| Formula | Symmetry | System | Method | Remark | Result |
|---|---|---|---|---|---|
| monoclinic HgRbF$_2$Br(110) surface | P2$_1$/m, #11 | 7.8 Å thin film | hybrid DFT (HSE06) | - | computed minimum vertical band gap 4.010 eV |
| orthorhombic Mg-Ni-In compound MgNiIn(100) surface | Pnma, #62 | 12.8 Å thin film | MACE-MPA-0 (machine-learned potential) | - | surface formation energy 0.9 J/m² |
| triclinic Ga$_2$In$_4$B$_2$As$_7$N | P1, #1 | closely spaced dopants | SCAN+rVV10 | doubtful: it includes the strain energy of another functional's geometry | pair binding energy (negative = bound) -0.078 eV |
| trigonal chromium titanium molybdenum nitride (CrTi$_2$MoN$_4$) | P3m1, #156 | substitutional tungsten on the chromium site (W$_{Cr}$), substituted fraction x = 1/4 | DFT-PBEsol | - | lattice parameter a 2.810 Å; lattice constant c 10.86 Å; average distance from the dopant site to its 6 nearest neighbors 2.074 Å; per-atom volume change ΔV/V$_0$ 1.536 % |
| monoclinic Ni-Au compound NiAu$_2$(001) surface | C2/m, #12 | 13.4 Å thin film | DFT (LDA) | - | near-Fermi-level density of states (DOS, window half-width ≈ 0.2 eV) 0.921 states/eV per atom; near-E$_F$ spin polarization -37.13 %; maximum local spin moment 0.271 μB |
| tetragonal Ta-Nb-Ru compound TaNb$_4$Ru$_5$(110) surface | P4/m, #83 | 10.1 Å thin film | DFT (r2SCAN) | - | near-Fermi-level density of states (DOS, window half-width ≈ 0.2 eV) 0.725 states/eV per atom |
| CrPt2Pd | P4/mmm | neutral Cr vacancy, 32-atom cell | DFT (r2SCAN) | - | near-Fermi-level density of states (DOS, window half-width ≈ 0.4 eV) 1.177 states/eV per atom; near-E$_F$ spin polarization 36.53 %; net μ$_{spin}$ per cell 20.36 μB; maximum local spin moment 3.333 μB |
| monoclinic magnesium mercury selenide (Mg$_3$HgSe$_4$) | Cm, #8 | - | hybrid DFT (HSE06) | - | electron effective mass m* 0.15 m_e |
| orthorhombic Mg-La-Au-Ag compound Mg$_4$La$_2$AuAg | Amm2, #38 | substitutional aluminum on the magnesium site (Al$_{Mg}$) (next to 2 Ag, 1 Au, 5 La and 4 Mg), substituted fraction x = 1/16 | PET-MAD-S 1.6 (machine-learned potential) | - | substitutional energy -0.3 eV |
| tetragonal V-Mn-Co compound V$_2$MnCo$_9$ | P4/mmm, #123 | neutral cobalt-on-manganese antisite defect (Co$_{Mn}$), 48 atoms/cell | DFT (r2SCAN) | doubtful | near-Fermi-level density of states (DOS, window half-width ≈ 0.4 eV) 0.813 states/eV per atom; near-E$_F$ spin polarization -66.65 %; net μ$_{spin}$ per cell 51.24 μB; maximum local spin moment 3.653 μB |
| Pd5Au4Ag2 | P-1 | - | N12 | doubtful | near-Fermi-level density of states (DOS, window half-width ≈ 0.4 eV) 0.548 states/eV per atom |
| monoclinic strontium calcium oxide (Sr$_5$CaO$_6$) | C2/m, #12 | substitutional phosphorus on the oxygen site (P$_{O}$) (site 2 of 2), substituted fraction x = 1/24 | DD-RSH-CAM | doubtful | computed widest DOS gap near the Fermi level E$_F$ 2.719 eV |
| cubic cesium lead palladium chloride (Cs$_2$PbPdCl$_6$) | Fm-3m, #225 | substitutional copper on the palladium site (Cu$_{Pd}$), substituted fraction x = 1/4 | DFT (r2SCAN) | doubtful | near-Fermi-level density of states (DOS, window half-width ≈ 0.4 eV) 0.166 states/eV per atom; near-E$_F$ spin polarization -25.36 %; maximum local spin moment 1.152 μB |
| Pt2B | P63/mmc | Ag substituting for Pt, 1 in 16 | r2SCAN+SOC | - | substitutional energy 0.5 eV |
| tetragonal hafnium titanium germanide (HfTiGe) | P4/nmm, #129 | neutral titanium-on-hafnium antisite defect (Ti$_{Hf}$), 24 atoms/cell | LAK | - | near-Fermi-level density of states (DOS, window half-width ≈ 0.4 eV) 0.726 states/eV per atom |
| rhombohedral InSrB$_2$O$_6$ | R-3, #148 | substitutional germanium on the boron site (Ge$_{B}$), substituted fraction x = 1/8 | r2SCAN+SOC | - | near-Fermi-level density of states (DOS, window half-width ≈ 0.4 eV) 0.435 states/eV per atom |